Simulation summary

tetragonal Y4ZrN5 (space group I4/m) by r²SCAN => absolute reflectance anisotropy between polarizations at 633 nm 1 points, color coordinate difference a* − b* 11.9
orthorhombic SrNbO3 (space group Pnma) by r²SCAN => absolute reflectance anisotropy between polarizations at 633 nm 5 points, color coordinate difference a* − b* -21.4
orthorhombic ordered ScSe0.75S0.25 (space group Cmmm) by r²SCAN => absolute reflectance anisotropy between polarizations at 633 nm 4 points, ⟨ε2^inter⟩ (λ = 800–2500 nm) 23.4, average 700–1350 nm optical absorption per particle volume for a small spherical nanoparticle in water 8.1 μm² per μm³, average 400–700 nm optical absorption per particle volume for a small spherical nanoparticle in water 35.9 μm² per μm³
Pr3SbTe2 (space group C2/m) by r2SCAN+rVV10 => absolute reflectance anisotropy between polarizations at 633 nm 1 points, color coordinate difference a* − b* 2.6